crystal, system, functional, remark, ¹⁷O NMR quadrupolar coupling parameter C_Q [MHz], electric-field-gradient (EFG) asymmetry η
amorphous In-Ga-Zn oxide (In:Ga:Zn = 4:2:3), "O atom (bonded to 3 In and 1 Zn; 2.65 Å from the defect) at interstitial H (charge -1; as H on metal; nearest metals Zn at 1.6 Å, In at 1.9 Å, In at 2.4 Å, In at 3.1 Å and In at 3.2 Å)", r2SCAN, such values missed their lab check; a learned potential made the glass; usually not the lowest form at this charge; includes a lasting rearrangement of the glass, -2.10, 0.52